crystal	case	functional	remark	result
Si(110) surface with all other sites capped by H	band of the Si-H stretch of SiH bonded to three Si (the lower in wavenumber of 2 such; one mode per cell) at the reacting site after the step GaCl3(g) → GaCl2* + Cl* (at two bonded surface atoms (bare Si and bare Si)), 1.3 nm² cell	r2SCAN+rVV10	not checked against measurements; the product may have lower forms	integrated IR absorption intensity per cell, polarised along the surface normal 6.4 km/mol
hafnon (hafnium silicate)	aluminum-titanium pair (Al_Si–Ti_Hf), charge +2, spin 3/2, about C1 symmetry, nucleus: O with 1 Al at 1.79 Å and 1 Ti at 1.97 Å, 2.81 Å from the atom with the most spin	r2SCAN on HSE06 geometries	-	¹⁷O nuclear quadrupole coupling e²Qq/h -8.55 MHz; atomic spin population (Voronoi partitioning) 0.673 electrons